Q: What does DFT (r2SCAN) give for orthorhombic CaNiAl2 (Cmcm, orthorhombic)?
A: The formation energy is -0.50 eV per atom.

Task: estimate the DFT (r2SCAN) result for monoclinic ScHf5N6 (C2/m, monoclinic).
Answer: formation energy -1.97 eV per atom

Q: What does r2SCAN+rVV10 give for orthorhombic BaSrMgP2 (Cmc21, orthorhombic)?
A: The formation energy is -1.20 eV per atom.

Q: What does DFT (r2SCAN) give for orthorhombic ZrTaMn (Imma, orthorhombic)?
A: The formation energy is -0.05 eV per atom.

Task: estimate the r2SCAN+rVV10 result for Rb3P2Br9 (P-3m1).
Answer: formation energy -1.09 eV per atom

Q: What does DFT (r2SCAN) give for monoclinic RbHgZnF6 (C2/m, monoclinic)?
A: The formation energy is -2.10 eV per atom.

Task: estimate the r2SCAN+rVV10 result for monoclinic cesium tetrathiotungstate (Cs2WS4) (P21/m, monoclinic).
Answer: formation energy -1.20 eV per atom

Task: estimate the DFT (r2SCAN) result for orthorhombic Tb3MnB7 (Cmcm, orthorhombic).
Answer: formation energy -0.62 eV per atom

Q: What does DFT (r2SCAN) give for monoclinic CaAl2Si3O10·2H2O (Cc, monoclinic)?
A: The formation energy is -2.61 eV per atom.

Q: What does DFT (r2SCAN) give for monoclinic Pd2Au3In2 (C2/m, monoclinic)?
A: The formation energy is -0.34 eV per atom.

Q: What does r2SCAN+rVV10 give for monoclinic InSn3Bi (P21/m, monoclinic)?
A: The formation energy is 0.11 eV per atom.

Task: estimate the DFT (r2SCAN) result for monoclinic Na2TiSe3 (P21/m, monoclinic).
Answer: formation energy -1.34 eV per atom

Q: What does DFT (r2SCAN) give for V6FeCo (I4/mmm)?
A: The formation energy is -0.09 eV per atom.

Task: estimate the DFT (r2SCAN) result for tetragonal Sc4AgGa3 (P4/mmm, tetragonal).
Answer: formation energy -0.57 eV per atom

Q: What does DFT (r2SCAN) give for tetragonal La2ScRh4Sb3 (P-4m2, tetragonal)?
A: The formation energy is -1.01 eV per atom.

Task: estimate the r2SCAN+rVV10 result for orthorhombic perfluoroammonium tetrafluoroborate ((NF4)(BF4)) (Pbcm, orthorhombic).
Answer: formation energy -1.60 eV per atom

Q: What does DFT (r2SCAN) give for monoclinic Ba2CuAu6Bi (C2/m, monoclinic)?
A: The formation energy is -0.45 eV per atom.

Task: estimate the DFT (r2SCAN) result for orthorhombic Pd2InGa5 (Immm, orthorhombic).
Answer: formation energy -0.29 eV per atom

Q: What does r2SCAN+U+rVV10 give for monoclinic Na3Mn2Br8 (C2/m, monoclinic)?
A: The formation energy is -1.33 eV per atom.

Q: What does r2SCAN+U give for monoclinic Sr4LaMn5O13 (Pm, monoclinic)?
A: The formation energy is -2.70 eV per atom.

Task: estimate the DFT (r2SCAN) result for tetragonal La2Cu3AuAl4 (P-4m2, tetragonal).
Answer: formation energy -0.51 eV per atom

Task: estimate the DFT (r2SCAN) result for Sr3BiRhO6 (R-3c).
Answer: formation energy -2.22 eV per atom

Task: estimate the DFT (r2SCAN) result for orthorhombic Ca2PtSi3 (Fmmm, orthorhombic).
Answer: formation energy -0.84 eV per atom

Task: estimate the DFT (r2SCAN) result for LaY2Cu3 (P4/mmm).
Answer: formation energy -0.18 eV per atom

Q: What does r2SCAN+rVV10 give for C31H26N2O4S2 (P1)?
A: The formation energy is -0.10 eV per atom.

Task: estimate the DFT (r2SCAN) result for orthorhombic Gd4ON3 (Cmmm, orthorhombic).
Answer: formation energy -2.16 eV per atom

Q: What does r2SCAN+U give for monoclinic Tl2Cu3CrF12 (C2/m, monoclinic)?
A: The formation energy is -2.14 eV per atom.

In the lab, MnSe (α, Fm-3m) shows a formation enthalpy of -177.9 kJ/mol (298.15 K, evaluated from high-temperature and solubility data).
Task: estimate the r2SCAN+rVV10 result for tetragonal manganese monoselenide (MnSe) (P4/nmm, tetragonal).
Answer: formation energy -0.88 eV per atom

Task: estimate the DFT (r2SCAN) result for NaMnSb (P4/nmm).
Answer: formation energy -0.52 eV per atom

Q: What does DFT (r2SCAN) give for Er6Co30P19 (P-6)?
A: The formation energy is -0.78 eV per atom.

Q: What does r2SCAN+rVV10 give for PuBr3·6H2O (P2/c)?
A: The formation energy is -1.26 eV per atom.

Q: What does r2SCAN+rVV10 give for triclinic C24H16CoN10Se2 (P-1, triclinic)?
A: The formation energy is 0.09 eV per atom.